1. WTaCN (Pm): DFT (r2SCAN) shortest center-to-vertex distance in the W coordination polyhedron 2.143 Å, longest W bond length in the first coordination shell 2.285 Å
2. W3Mo5N8 (Cm): DFT-PBE shortest center-to-vertex distance in the W coordination polyhedron 2.146 Å, longest W bond length in the first coordination shell 2.224 Å
3. raspite (PbWO4) (P21/c): DFT-PBE shortest center-to-vertex distance in the W coordination polyhedron 1.793 Å, longest W bond length in the first coordination shell 2.260 Å
4. W2Mo3 (C2/m): DFT (r2SCAN) shortest center-to-vertex distance in the W coordination polyhedron 2.736 Å, longest W bond length in the first coordination shell 2.742 Å
5. WMo2N3 (C2/m): DFT (r2SCAN) shortest center-to-vertex distance in the W coordination polyhedron 2.156 Å, longest W bond length in the first coordination shell 2.176 Å
6. Cr2WMoN4 (Cm): DFT-PBE shortest center-to-vertex distance in the W coordination polyhedron 2.075 Å, longest W bond length in the first coordination shell 2.148 Å
7. Ta2WCN2 (Pm): DFT (r2SCAN) shortest center-to-vertex distance in the W coordination polyhedron 2.129 Å, longest W bond length in the first coordination shell 2.160 Å
8. WMo3Se2Te6 (Cm): rev-vdW-DF2 shortest center-to-vertex distance in the W coordination polyhedron 2.542 Å, longest W bond length in the first coordination shell 2.734 Å
9. WMoO6 (P21), uniaxial strain ∥ [010]: +3%: DFT-PBEsol (remark: doubtful) shortest center-to-vertex distance in the W coordination polyhedron 1.771 Å, longest W bond length in the first coordination shell 2.158 Å
10. W4Se5S3 (Cm): PBE+D3(BJ) shortest center-to-vertex distance in the W coordination polyhedron 2.401 Å, longest W bond length in the first coordination shell 2.541 Å
11. W4SSe6Te (Cm): r2SCAN+D3(BJ) shortest center-to-vertex distance in the W coordination polyhedron 2.406 Å, longest W bond length in the first coordination shell 2.706 Å
12. SnWO5 (Pm): DFT (r2SCAN) shortest center-to-vertex distance in the W coordination polyhedron 1.794 Å, longest W bond length in the first coordination shell 2.051 Å
13. NbW3S8 (Cm): r2SCAN+D3(BJ) shortest center-to-vertex distance in the W coordination polyhedron 2.405 Å, longest W bond length in the first coordination shell 2.414 Å
14. WReS4 (Cm): r2SCAN+D3(BJ) shortest center-to-vertex distance in the W coordination polyhedron 2.396 Å, longest W bond length in the first coordination shell 2.441 Å
15. Ta2WC3 (C2/m): DFT-PBEsol shortest center-to-vertex distance in the W coordination polyhedron 2.190 Å, longest W bond length in the first coordination shell 2.196 Å
16. WMoSi4 (P2): DFT-PBEsol shortest center-to-vertex distance in the W coordination polyhedron 2.570 Å, longest W bond length in the first coordination shell 2.666 Å
17. W2Mo2SSe7 (Cm): PBE+D3(BJ) shortest center-to-vertex distance in the W coordination polyhedron 2.410 Å, longest W bond length in the first coordination shell 2.541 Å
18. WMo2 (C2/m): DFT (r2SCAN) shortest center-to-vertex distance in the W coordination polyhedron 2.731 Å, longest W bond length in the first coordination shell 2.737 Å
19. W3AlMo2N6 (Cm): DFT-PBE shortest center-to-vertex distance in the W coordination polyhedron 2.105 Å, longest W bond length in the first coordination shell 2.268 Å
20. NbWSi4 (P21/m): DFT-PBEsol shortest center-to-vertex distance in the W coordination polyhedron 2.623 Å, longest W bond length in the first coordination shell 2.668 Å
21. W2MoSi4Ge2 (C2): DFT-PBE shortest center-to-vertex distance in the W coordination polyhedron 2.595 Å, longest W bond length in the first coordination shell 2.749 Å
22. NbVW2 (P2/m): DFT-PBE shortest center-to-vertex distance in the W coordination polyhedron 2.700 Å, longest W bond length in the first coordination shell 3.219 Å